Simulation summary

Formula & Space group & Case & Method & Remark & Result \\
\hline
PbSn₂SSe₂ & P-3m1, no. 164 & - & DFT-PBEsol & - & lattice constant a 4.182 angstrom; length of lattice vector c 10.26 angstrom; calculated density 6.785 g cm⁻³; mean nearest-neighbor separation 2.935 angstrom; closest atom–atom distance 2.885 angstrom \\
NaLiSc₄Au₂O₈ & P-1, no. 2 & - & SevenNet-l3i5 (machine-learned potential) & - & B_0 106 GPa \\
Ga2AlP2As & Cm & - & PBE0@PBE & - & calculated bandgap 2.77 eV \\
Ag3Br2I & I4/mmm & - & PET-MAD-S 1.6 (machine-learned potential) & - & enthalpy of formation -0.48 eV per atom \\
YIn2AlN4 & Pmm2 & - & DFT-PBE & - & lattice constant a 3.267 angstrom; lattice parameter b 4.684 angstrom; length of lattice vector c 6.538 angstrom; calculated density 6.664 g cm⁻³; mean nearest-neighbor separation 2.239 angstrom; mean bond length at the Y site for 6-fold coordination 2.343 angstrom \\
BaSrHf₂O₆ & Cmmm, no. 65 & neutral Li interstitial, supercell size: 30 atoms, reference: pure elements & optB88-vdW & doubtful: it includes the strain energy of another functional's geometry & E_f 2.41 eV \\
Sc₂InAlO₆ & R3, no. 146 & substitutional Ce impurity at the Sc site (site 1 of 2), 1 of 8 replaced & DFT (r2SCAN) & - & M_tot per cell 1 Bohr magnetons; highest spin magnetic moment among all atomic sites 0.907 Bohr magnetons \\
Ge₂SeTe & P2₁/m, no. 11 & 2D slab, 1L nanosheet & SevenNet-0 (machine-learned potential) & doubtful: it includes the strain energy of another functional's geometry & enthalpy of formation -0.12 eV per atom \\